Computed values

trigonal Pb2SnS2Te (P3m1), (11-20) slab, d_slab = 6.5 Å by HSE03 -> computed direct gap E_g,dir 0.927 eV
tetragonal ordered Ta0.5Nb0.5Ru (P4/mmm), tantalum-site zirconium (Zr(Ta)), site fraction 1/8 by r2SCAN meta-GGA -> DOS within ~0.4 eV of E_F 0.794 states/eV per atom
β-platinum diiodide, (0 0 1) slab, d_slab = 10.0 Å by DFT-LDA -> ionization potential (IP) 5.7 eV
rhombohedral tantalum(IV) sulfide (TaS2) (R-3m), 2D slab, thickness 1 layer by PBE+D3(BJ) -> average nearest-neighbor distance 2.471 Å, thickness between the outermost atoms 3.083 Å, a 3.344 Å
orthorhombic In2GaAlSb4 (Pmm2) by DFT (PBEsol) -> a 4.467 Å, b-axis lattice constant 8.938 Å, unit-cell parameter c 6.336 Å
La3AlO6 (Cmc21) by DFT (PBEsol) -> cell volume per atom 15 Å^3/atom
orthorhombic RbAuS (Cmcm), (1 0 0) slab, d_slab = 13.2 Å by DFT (PBEsol) -> ionization potential (IP) 4.3 eV
cubic manganese monosulfide (MnS) (Fm-3m), manganese-site chromium (Cr(Mn)), 6.25% Cr doping by DFT (PBE) (remark: not the ground state) -> DOS within ~0.4 eV of E_F 0.542 states/eV per atom, spin polarization ratio near the Fermi energy -17.93 %, total spin moment m_s of the cell 68.41 μ_B, largest single-site spin moment (m_max) 4.171 μ_B